La3Ir [Pnma]
functional: DFT-r2SCAN
orbital-resolved DOS at EF for La 5d (eV⁻¹ per La atom): 0.96
orbital-resolved DOS at EF for La 4f (eV⁻¹ per La atom): 0.088
orbital-resolved DOS at EF for Ir 5d (eV⁻¹ per Ir atom): 0.22

hexagonal NiTlF3
functional: r2SCAN+U
electron band mass: 1.60 m₀

27H-silicon carbide
functional: r2SCAN shifted to the HSE06 gap
absorption threshold for vertical transitions at α = 1 μm⁻¹: 4.65 eV
computed excess of the optical onset over the energy gap: 1.79 eV
absorption threshold for vertical transitions at α = 10 μm⁻¹: 5.35 eV
direct absorption coefficient at 589 nm: 0.00 per μm
η_max of an ideal 0.5 μm thick solar cell (direct transitions only): 0.0 %

ReKRbF6 [P-31c, trigonal]
functional: DFT-r2SCAN
formation enthalpy: -2.73 eV per atom